Computed values

Q: What does HISS give for a Zn substitutional on Sn (Zn(Sn)) in cassiterite (tin dioxide) (net spin 3 μB at charge +1 and 2 μB at charge 0) (remark: the same atoms are lower as another defect; such values missed their lab check)?
A: The Eem for electron capture at q = +1 (vertical, if radiative) is 1.46 eV and the vertical photoionization energy for hole emission from charge state +1 is 2.59 eV.